Calculated properties

crystal  symmetry  system  method  remark  result
rhodium metal  No. 225  P at an interstitial site, most stable site, P next to 6 Rh, P taken from P2 gas  r²SCAN  not checked against measurements  solution energy E_sol excluding zero-point energy -0.24 eV; ZPE-corrected solution energy -0.18 eV
cobalt disilicide  No. 225  Pt at an interstitial site  r²SCAN  not checked against measurements; it pushes an atom of Co off its site  Pt defect formation energy (reference: elemental bulk Pt) -0.58 eV
copper dialuminide  No. 140  substitutional Rh on the Al site  r²SCAN  not checked against measurements  Rh impurity formation energy, referenced to bulk Rh and bulk Al -0.74 eV
titanium nitride  No. 225  He at an interstitial site, most stable site, He next to 4 N and 4 Ti, He taken from He gas  r2SCAN+rVV10 on rescaled r2SCAN geometries  not checked against measurements  solution energy E_sol excluding zero-point energy 5.05 eV; energy of solution corrected for zero-point vibrations using r2SCAN frequencies 5.20 eV